Computed values

According to HSE, the Si-Si pair (Si<sub>Hf</sub>–Si<sub>Hf</sub>) in zircon-type hafnium silicate has a net spin magnetic moment m<sub>s</sub> at defect charge +3 of 3 μ_B, a net spin magnetic moment m<sub>s</sub> at defect charge +2 of 2 μ_B, a net spin magnetic moment m<sub>s</sub> at defect charge +1 of 1 μ_B, a net spin magnetic moment m<sub>s</sub> at defect charge 0 of 0 μ_B and a net spin magnetic moment m<sub>s</sub> at defect charge -2 of 0 μ_B.
At the r²SCAN level, an ordered ZnSe<sub>0.5</sub>S<sub>0.5</sub>(11-20) slab [P3m1, No. 156] (Zn<sub>2</sub>SeS termination above Zn<sub>2</sub>SeS) shows an average surface stress (f<sub>xx</sub> + f<sub>yy</sub>)/2 (positive in tension) of 0.2 N/m.
According to r²SCAN, a La<sub>3</sub>Mg<sub>4</sub>Zn<sub>4</sub>(100) slab [Immm, No. 71] (La<sub>3</sub>Mg<sub>4</sub>Zn<sub>4</sub> termination above La<sub>3</sub>Mg<sub>4</sub>Zn<sub>4</sub>) has a vertical relaxation of surface magnesium (negative towards the centre of the slab) of -0.08 angstrom and a vertical relaxation of surface zinc (negative towards the centre of the slab) of -0.16 angstrom.
At the r2SCAN+rVV10 level, an ordered Hg<sub>0.4</sub>Cd<sub>0.6</sub>Se<sub>0.2</sub>S<sub>0.8</sub>(001) slab [I-4m2, No. 119] (half a plane of Hg termination above Se, from the bulk band edges) shows an ionization potential (IP) of 5.49 eV.
At the HSE level, Zn-site La (La<sub>Zn</sub>) in wurtzite zinc oxide [P6<sub>3</sub>mc, No. 186] (remark: further charges may be stable) shows an E<sub>CBM</sub> - E(0/+) of 0.03 eV.
At the r²SCAN level, a Ge<sub>3</sub>O<sub>4</sub>(100) slab [Pbam, No. 55] (GeO termination above O, from the bulk band edges) shows an ionization potential (IP) of 5.77 eV.
According to r2SCAN+rVV10 with HSE06 band edges, Bi vacancy in BiInTeS2 [P21/m] (remark: further charges may be stable) has an E(+/3+) - E<sub>VBM</sub> of 0.47 eV, an E<sub>CBM</sub> - E(+/3+) of 1.14 eV, an E(-/+) - E<sub>VBM</sub> of 0.69 eV, an E<sub>CBM</sub> - E(-/+) of 0.92 eV, an E(3-/-) - E<sub>VBM</sub> of 0.84 eV and an E<sub>CBM</sub> - E(3-/-) of 0.77 eV.
At the r2SCAN with HSE06 band edges level, Mg-site Li (Li<sub>Mg</sub>) in CaMg<sub>3</sub>SiN<sub>4</sub> [I4<sub>1</sub>/a, No. 88] (site 16f at 0.02 0.09 0.06) (remark: further charges may be stable) shows a zero-phonon line energy E<sub>ZPL</sub> for capture of an electron by the defect with charge 0 of 2.88 eV, a d<sub>FC</sub> (electron capture, initial charge state 0) of 0.60 eV, an average phonon energy ⟨ħω⟩ for electron trapping at a defect of charge 0 of 71 meV, a Huang–Rhys factor S (lower bound, electron capture, q = 0) of 8.4, a classical barrier for electron capture by multiphonon emission at a center of charge 0 of 2.19 eV and a peak emission energy E<sub>em</sub> for electron capture at charge 0 (if radiative) of 2.28 eV.
According to HSE, interstitial Dy in Dy2OS2 [Pnma] (remark: 4f levels left out) has an E(2+/3+) - E<sub>VBM</sub> of 2.11 eV, an E<sub>CBM</sub> - E(2+/3+) of 1.02 eV, an E(+/2+) - E<sub>VBM</sub> of 2.68 eV, an E<sub>CBM</sub> - E(+/2+) of 0.45 eV, an E(0/+) - E<sub>VBM</sub> of 3.00 eV and an E<sub>CBM</sub> - E(0/+) of 0.13 eV.
According to r²SCAN, a Heusler Co<sub>2</sub>MnSb(100) slab [Fm-3m, No. 225] (MnSb termination above 2 Co and, on the other side, 2 Co termination above MnSb) has an averaged surface energy E<sub>surf</sub> of 1.97 J/m² and a mean tensile surface stress averaged over in-plane directions of 2.4 N/m.
At the r2SCAN+rVV10 level, the (10-1) surface of KC6HO4Cl2·2H2O [P21/c] (ending in H over O (out of CO), H (out of CHO2), KHO (out of KHOCl), Cl (out of KHOCl), H, CO, CHO2, CH2OCl, C, C2O, C2O, C, CH2OCl, CO2 (out of CHO2), C (out of CO) and KHOCl) shows an E<sub>SS</sub> − E<sub>V</sub> (filled surface states) of 0.14 eV and an average surface stress (f<sub>xx</sub> + f<sub>yy</sub>)/2 (positive in tension) of 0.0 N/m.
At the r²SCAN level, CaYRhPd [F-43m, No. 216] shows an enthalpy of formation of -0.70 eV/atom.
At the r2SCAN+rVV10 level, the (100) surface of Mn3Sb4(N2H4)2(OH)2S8 [P-1] (ending in SbH2S over H) shows a sphere-integrated magnetisation of the outermost manganese atoms of 4.12 μ_B.
At the r²SCAN level, a double perovskite Sr<sub>2</sub>CuOsO<sub>6</sub>(001) slab (CuOsO<sub>4</sub> termination above O) shows a vacuum work function of 5.31 eV.
According to r²SCAN, a dilute Fe solute in hexagonal hafnium diboride (remark: it replaces Hf) has a solution energy E<sub>sol</sub> at solute saturation of 1.14 eV, a volume difference relative to the pure host of -3.4 Å³ per solute atom and a magnetic moment m of the solute of 3.3 μ_B.
At the r²SCAN level, a dilute Co solute in MgNi<sub>3</sub>B<sub>2</sub> [P6<sub>4</sub>22, No. 181] (remark: it replaces Ni; with a chemical potential of -0.6 eV for the replaced atom) shows an enthalpy of dissolution of the solute from its elemental form of -0.35 eV.
According to r²SCAN, a neutral S vacancy in In2S3 [I41/amd] (site 16h at 0 0.01 0.75, S-rich) has a formation energy E<sub>f</sub> of 2.07 eV.
According to HSE, the vacancy-H pair (V<sub>O</sub>–H<sub>i</sub>) in sinoite (disilicon dinitride oxide) has an E(2-/-) - E<sub>VBM</sub> of 6.46 eV and an E<sub>CBM</sub> - E(2-/-) of 0.14 eV.
At the DD-RSH-CAM level, F-site S (S<sub>F</sub>) in tin(II) monofluorophosphate [P2<sub>1</sub>/c, No. 14] shows an E(-/+) - E<sub>VBM</sub> of 2.24 eV and an E<sub>CBM</sub> - E(-/+) of 3.65 eV.
According to r2SCAN with HSE06 band edges, interstitial O in YVO4 [Cmcm] (in the growth that favours it most) has a defect formation energy E^f for a mid-gap Fermi level of 2.28 eV.
According to r2SCAN with HSE06 band edges, interstitial H in alpha-Ga2O3 [R-3c] has an E(0/+) - E<sub>VBM</sub> of 4.60 eV and an E<sub>CBM</sub> - E(0/+) of 0.02 eV.
According to r²SCAN, a LuBiO<sub>2</sub>(01-12) slab [R-3m, No. 166] (O termination above LuBi) has an average surface stress (f<sub>xx</sub> + f<sub>yy</sub>)/2 (positive in tension) of 0.4 N/m.
At the HSE level, Ga<sub>i</sub> diffusion in bulk 2H-molybdenum disulfide (q=+1) (remark: r2SCAN's barrier changed by -0.12 eV from the smaller supercell to the larger, so it may not be converged in the cell's size) shows a (0 0 1) in-plane migration barrier of 1.34 eV.
According to r²SCAN, a tetragonal gadolinium molybdate(001) slab (O termination above Mo, from the bulk band edges) has an ionization potential (IP) of 9.14 eV.